DFT results

Q: What does HSE06 give for a 2D form of In2SSe2?
A: The electron affinity is 4.31 eV.

Task: estimate the MS0 result for tetragonal GaAlSb2 (110) in I-42d (13.0-Å-thick slab).
Answer: electron affinity 4.00 eV

Q: What does HSE06 give for orthorhombic cesium selenide (010) in Fdd2 (19.2-Å-thick slab)?
A: The electron affinity is 0.69 eV.

Task: estimate the PBEsol result for the (010) surface of Be2HgZnSe4 in Cm (5.8 Å film).
Answer: electron affinity 4.00 eV

Q: What does r2SCAN give for monoclinic Mg2TaN3 (110) in C2/c (14.9-Å-thick slab)?
A: The electron affinity is 2.15 eV.

Q: What does LAK give for neutral Sb on the Te site (3-fold site) in a sheet of Bi2Sb2Se3Te3 (simulation box of 20 atoms) (remark: doubtful)?
A: The electron affinity is 4.91 eV.

Q: What does HSE06 give for tetragonal AgZnPS4 (100) in I-4 (8.5-Å-thick slab)?
A: The electron affinity is 3.20 eV.

Q: What does TPSS give for orthorhombic Mg2SSe (100) in Pmmn (5.6-Å-thick slab)?
A: The electron affinity is 3.94 eV.

Q: What does PBEsol give for orthorhombic Na4LiI5 (010) in Immm (12.7-Å-thick slab)?
A: The electron affinity is 2.16 eV.

Q: What does r2SCAN give for monoclinic ScBiSe3 (010) in P2_1/m (5.9-Å-thick slab)?
A: The electron affinity is 4.14 eV.

Q: What does r2SCAN give for tetragonal MgCd4S5 (100) in I-4m2 (4.1-Å-thick slab)?
A: The electron affinity is 3.63 eV.

Task: estimate the PBEsol result for Se substituting for Br (next to 2 Ca and 1 Mn) in a sheet of Ca2MnBr6 (1/18 substitution) (remark: doubtful).
Answer: electron affinity 5.40 eV

Q: What does MS1 give for triclinic ZnVO3 (001) in P-1 (15.0-Å-thick slab)?
A: The electron affinity is 4.12 eV.

Q: What does r2SCAN give for orthorhombic HgZnSe2 (100) in Pna2_1 (10.7-Å-thick slab)?
A: The electron affinity is 4.55 eV.

Q: What does vdW-DF2 give for the (100) surface of LuInO3 in Pnma (11.4 Å film)?
A: The electron affinity is 4.67 eV.

Q: What does N12 give for a neutral S vacancy in a sheet of Ga2TeS (simulation box of 32 atoms)?
A: The electron affinity is 4.25 eV.

Q: What does HSE06 give for monoclinic In2Ga3As3Sb2 (010) in Cm (4.2-Å-thick slab)?
A: The electron affinity is 3.53 eV.

Q: What does PBEsol give for rhombohedral Sr2YSbO6 (11-20) in R-3 (11.7-Å-thick slab)?
A: The electron affinity is 3.29 eV.

Q: What does r2SCAN give for tetragonal Tl2HgSnTe4 (100) in I-42m (8.4-Å-thick slab)?
A: The electron affinity is 4.21 eV.

Task: estimate the r2SCAN+rVV10 result for a 2D form of rhombohedral Cu2SnCl6 in R-3 (1L).
Answer: electron affinity 4.96 eV

Q: What does r2SCAN give for tetragonal In2GaP2As (100) in I-4m2 (4.1-Å-thick slab)?
A: The electron affinity is 3.76 eV.

Task: estimate the WC result for tetragonal RbMgSb (100) in P4/nmm (7.3-Å-thick slab).
Answer: electron affinity 2.88 eV

Task: estimate the PBEsol result for Po substituting for Te in a sheet of TeSe2 (1 in 12).
Answer: electron affinity 3.87 eV

Q: What does HLE17 give for monoclinic Ag2B2SSe3 (100) in C2 (13.5-Å-thick slab)?
A: The electron affinity is 4.70 eV.